DFT results

| Crystal | Symmetry | System | Functional | Remark | Density of states within about 0.2 eV of the Fermi level [states/eV per atom] |
|---|---|---|---|---|---|
| Al4Ca3Zn2 | P-62m, No. 189 | in the Ca3Al4Sn2 lattice | PBEsol | doubtful | 0.476 |
| AgCu4Sr | F-43m, No. 216 | - | BLYP | - | 0.514 |